1. InTa2S4 (P3m1), wavelength: 633, thickness: 10: r2SCAN+rVV10, from the optical spectrum plasma frequency of the Drude term 3.79 eV
2. LiW2N4H3 (Pm): HSE calculated lowest direct bandgap 2.77 eV
3. CaCuZnP2 (P3m1): r2SCAN+rVV10 calculated band gap Eg 0.00 eV
4. Mg4Pt5ZnGe5 (Pnma): r²SCAN magnetic moment 0.00 μB/atom
5. Ba2Ge3Te (Cmcm): r2SCAN+rVV10 crystal density 5.53 g/cm³, energy relative to competing phases 71 meV/atom, atomization energy per atom 4.15 eV per atom, density of states at the Fermi level 0.26 per eV per atom
6. ScVN2 (P63/mmc): HSE calculated lowest direct bandgap 0.59 eV
7. KSn2I5 (I4/mcm): r2SCAN+rVV10 electron DOS mass 0.85 m0, smallest principal value of the conduction-band effective mass tensor 0.21 m0, CB to CB+1 separation ΔE at the CBM k-point 0.64 eV, density of states effective mass of holes mdh 4.74 m0, smallest principal effective mass of holes 1.41 m0, maximum eigenvalue of the hole effective-mass tensor 2.50 m0
8. Bi2SnSe4 (R-3m): r2SCAN+rVV10 low-frequency dielectric constant 103.1
9. PdPt2S6 (P-3m1), temperature: 300: Boltzmann equation in PET-MAD, on a structure that the potential relaxed and DFT didn't coherence fraction κC/κL at 300 K (MLIP, BTE) 0.0 %, four-phonon scattering rate normalized to the total rate for heat-carrying phonons at 300 K (BTE with MLP force constants) 7 %, thermal-conductivity-weighted median phonon mean free path at 300 K from the BTE with a machine-learning interatomic potential 256.5 nm
10. TcRhGa2 (Fm-3m): phonons alone in PBEsol, at 300 K electron mean free path λ (300 K) 4.1 nm
11. TlICl2 (R-3m): r2SCAN+rVV10 crystal density 5.51 g/cm³, energy relative to competing phases 53 meV/atom, atomization energy per atom 2.34 eV per atom
12. LaAuSn (P6_3mc): r²SCAN magnetic moment 0.00 μB/atom
13. RbNbB6O12 (R-3c): r2SCAN+rVV10 volume per atom 11.4 A^3/atom
14. BiPa2SbO8 (I-4m2): HSE calculated lowest direct bandgap 2.97 eV
15. Li2MgSiS4 (I-4): r²SCAN magnetic moment 0.00 μB/atom
16. cryolite-type Na3ScCl6: r2SCAN+rVV10 crystal density 2.37 g/cm³, energy relative to competing phases -5 meV/atom, atomization energy per atom 3.85 eV per atom
17. MgPt2Ga2Ge (P-4m2): r²SCAN volume per atom 17.9 A^3/atom
18. NiAs-type IrSb, compare: mixture: BEEF-vdW energy of formation ΔEf at the BEEF-vdW level -0.137 eV per atom, BEEF-vdW ensemble standard deviation of the formation energy 0.089 eV per atom, ensemble error estimate for the energy with respect to the mixture of competing phases 36 meV/atom, fraction of ensemble samples in which its formation from the competing phases is energetically favourable 0.0 %
19. Rb2(NO2)Br (C2): r²SCAN magnetic moment 0.00 μB/atom
20. HfMn2B4 (Immm): r²SCAN E_form -0.63 eV per atom
21. K2GeI4 (Pba2): GGA-PBE calculated lowest direct bandgap 2.77 eV
22. Ba2InAlO5 (P63/mmc): HSE calculated lowest direct bandgap 3.43 eV
23. NaAlTe2 (I4/mcm): r2SCAN+rVV10 frequency of the lowest-lying optical mode 62 cm-1, top of the phonon spectrum at Γ with the LO–TO correction applied 346 cm-1, frequency ω for in-phase motion of sodium and its periodic copies 97 cm-1
24. Li3Rh (Fm-3m): HSE06 with spin-orbit coupling SOC-included electronic gap at the HSE06 level 0.00 eV, HSE06 topologically non-trivial gap 0.00 eV
25. DyMg4CuAg4 (P4mm): a learned potential, Reuss's bound at 300 K, on a structure that the potential relaxed and DFT didn't Reuss bulk modulus at 300 K from a machine-learning interatomic potential 60.6 GPa
26. Zr2O2TeS (P4mm): r²SCAN magnetic moment 0.00 μB/atom
27. BaCo2Ge2O7 (C2/c): r²SCAN E_form -1.88 eV per atom
28. Mg4AlPS4 (I-4): r²SCAN E_form -1.33 eV per atom
29. LaPdSiH (P4/nmm): r²SCAN electrical resistivity at 300 K 32.4 uOhm cm
30. Li2AuAl (F-43m): r²SCAN second-largest principal plasma energy ħω_p as a fraction of the largest 1
31. NaAlSiS4 (I222): an optimally tuned hybrid (PBE-based) calculated direct–fundamental bandgap difference (optimally tuned hybrid functional) 0.00 eV, tuned short-range exact-exchange admixture 38.6 %, WF spread Ω for the orbital used to tune the hybrid 1.80 Å²
32. Cs2TiGe3O9 (R32): r2SCAN+rVV10 crystal density 4.35 g/cm³, energy relative to competing phases 25 meV/atom, atomization energy per atom 5.21 eV per atom